Calculated properties

GW (G0W0@r²SCAN) gives ErCoO3 (space group Pnma) (remark: 4f levels left out) a calculated direct band gap of 1.69 eV, a quasiparticle residue at the top of the valence band of 0.65 and a renormalisation factor Z at the conduction-band minimum of 0.67.
DFT-HSE06 predicts that Rb2ZnSnBr6 (space group R-3) has a calculated direct band gap of 2.84 eV, a calculated band gap with SOC of 2.08 eV and a calculated lowest direct bandgap including spin-orbit interaction of 2.79 eV.